DFT results

PBEsol gives CsRbBr2Cl4 (space group R-3m, rhombohedral) ((1+1) SL) a m_e* of 0.95 mₑ.

r2SCAN predicts that VIrNiSi3 (space group R3m, rhombohedral) (remark: doubtful: the gap is so narrow that the bands may be inverted) has a m_e* of 2.77 mₑ.

PBEsol gives MgZnC (space group P4/mmm) (2 + 2 superlattice) a m_e* of 0.32 mₑ.

r2SCAN+rVV10 predicts that wurtzite GaAs (space group P6_3mc, hexagonal) has a m_e* of 0.06 mₑ. When GaAs (zincblende, F-43m) is measured, the electron mass is 0.07 m_e.